Simulation summary

At the r2SCAN+rVV10 level, a 3-layer stack of BN in Ab Bc Ca stacking (stacking written from the bottom layer up, anion sites capitalized) shows a spacing between the facing atomic planes of layers 1 and 2 (from the bottom) of 3.280 Å and a spacing between the facing atomic planes of layers 2 and 3 (from the bottom) of 3.280 Å.
At the DFT (LDA) level, a 5-layer stack of MoS2 in AbA CaC AbA BcB CbC stacking (stacking written from the bottom layer up, anion sites capitalized) (remark: not checked against measurements) shows a spacing between the facing atomic planes of layers 1 and 2 (from the bottom) of 2.895 Å, a spacing between the facing atomic planes of layers 2 and 3 (from the bottom) of 2.898 Å, a spacing between the facing atomic planes of layers 3 and 4 (from the bottom) of 2.897 Å and a spacing between the facing atomic planes of layers 4 and 5 (from the bottom) of 2.924 Å.
At the optB86b-vdW level, AbA-BcB-CbC-AcA-stacked 4-layer WSe$_2$ (stacking written from the bottom layer up, anion sites capitalized) (remark: not checked against measurements) shows a spacing between the facing atomic planes of layers 1 and 2 (from the bottom) of 3.198 Å, a spacing between the facing atomic planes of layers 2 and 3 (from the bottom) of 3.189 Å and a spacing between the facing atomic planes of layers 3 and 4 (from the bottom) of 3.198 Å.
According to r2SCAN+rVV10, a 5-layer stack of WS2 in AbA BaB AcA CaC AcA stacking (stacking written from the bottom layer up, anion sites capitalized) has a spacing between the facing atomic planes of layers 1 and 2 (from the bottom) of 3.133 Å, a spacing between the facing atomic planes of layers 2 and 3 (from the bottom) of 3.116 Å, a spacing between the facing atomic planes of layers 3 and 4 (from the bottom) of 3.124 Å and a spacing between the facing atomic planes of layers 4 and 5 (from the bottom) of 3.133 Å.